[HSE06] Ag-Al compound AgAl3 [Pmmm]: calculated band gap = 0.00 eV
[optB88-vdW] Al4GeO8 [C2/m], +1% uniaxial deformation along [100]: calculated band gap = 4.12 eV
[HSE12s] strontium copper antimonide (SrCu4Sb2) [R-3m]: calculated band gap = 0.00 eV
[HSE06] copper niobium oxide (CuNbO3) [C2/m], +3% biaxial strain parallel to (100), zero out-of-plane strain: calculated band gap = 2.38 eV; vs lab value: unstrained CuNbO3 (C2/m): band gap = 2.0 eV (approximate value)
[SG4] Hf-Pd compound Hf8Pd [I4/mmm]: calculated band gap = 0.00 eV
[r2SCAN] L12 TiCo3 [Pm-3m], (111)-plane biaxial strain: -2.4% (remark: doubtful): calculated band gap = 0.00 eV
[RS-DDH] magnesium molybdenum oxide (Mg3MoO6) [R3]: calculated band gap = 4.49 eV
[LDA] Hf3TaIn8 [I4/mmm]: calculated band gap = 0.00 eV
[r2SCAN] V-Mo-Mn-Cr compound V6Mo3MnCr2 [Cmmm], under uniaxial strain of +2.4% in the [010] direction, other dimensions fixed: calculated band gap = 0.00 eV
[r2SCAN] Cu2ZnGeSe2Te2 [Fmm2], fixed Cu2CdGeSe2Te2 cell: calculated band gap = 0.00 eV
[B3LYP+SOC] K3LuNb2O8 [P-3m1]: calculated band gap = 6.28 eV
[DD-RSH-CAM] Ba2Ga2TaNbO10 [P-1]: calculated band gap = 6.07 eV
[HSE06] Y4Se3OF4 [I4mm]: calculated band gap = 2.66 eV
[PBEsol] Ta-Nb-V-Al compound TaNbV2Al2 [Imm2]: calculated band gap = 0.00 eV
[HISS] lead selenide (PbSe) [P4/nmm]: calculated band gap = 0.74 eV; vs lab value: PbSe (phase not stated): band gap = 0.26 eV (direct, at L point)
[rVV10] Bi6S2Se2Te5 [C2/m]: calculated band gap = 0.30 eV
[HSE06] barium magnesium oxide (Ba3MgO4) [Pm-3m]: calculated band gap = 1.69 eV
[TPSSh] InAl4Sb4As [Cm]: calculated band gap = 1.44 eV
[HSE06] Sc-Ag-Ga compound Sc2AgGa3 [P3m1]: calculated band gap = 0.00 eV
[HSE06] InSbO3 [R3m], at 6 GPa: calculated band gap = 4.64 eV
[HSE06] lead zinc sulfide (Pb2ZnS3) [Immm], fixed Pb2CdS3 cell: calculated band gap = 0.83 eV
[rSCAN] TiIrZnAl [F-43m], -3% uniaxial strain along [111]: calculated band gap = 0.35 eV
[HSE06+D3(BJ)] AuGaSSe [Cm], on the lattice of InGaSSe: calculated band gap = 0.00 eV
[HSE06] Mg-Cu-Ga-Al compound Mg3CuGa2Al3 [P-62m]: calculated band gap = 0.00 eV